First-principles data

crystal  symmetry  system  functional  remark  result
Mo2C  Pbcn  dissolved Fe, rich limits set by the pure elements or spontaneous vacancies, ignoring other compounds  RPBE on r2SCAN geometries  the same calculation in r2SCAN missed its lab check  activation energy for Mo-vacancy-mediated diffusion at equilibrium under Mo-rich conditions, referenced to the most stable site 4.86 eV; equilibrium Ea for Mo-vacancy-assisted diffusion from the ground-state site, C-rich 4.58 eV
cubic Mo3Si  Pm-3n, No. 223  Al solute, rich limits from the elemental reference phases or the onset of spontaneous vacancy formation, neglecting secondary compound phases  DFT (r2SCAN)  this method missed its lab check; this route is in doubt  activation energy for Mo-vacancy-mediated diffusion at equilibrium under Mo-rich conditions, referenced to the most stable site 6.39 eV; equilibrium Ea for Mo-vacancy-assisted diffusion from the ground-state site, Si-rich 4.18 eV